Calculated properties

We ran rVV10 on TaIr2B4 [Immm] (remark: doubtful: it includes the strain energy of another functional's geometry) and found that its formation energy is -0.27 eV per atom. When Cs$_{3}$Ga$_{3}$Sb$_{2}$AsH$_{3}$ [R3] is calculated with r2SCAN (remark: doubtful), the reciprocal of the direction-averaged inverse hole effective mass is 0.150 mₑ. We ran LDA on AuAs [Cmcm] (remark: doubtful: it relaxed to a cell whose proportions differ from the given one's by over 8%) and found that its atomic volume is 20.2 Å³ per atom. We ran rMS-RPBEl on Fr2PbCl4 [I4/mmm] and found that its electron effective mass is 0.37 mₑ.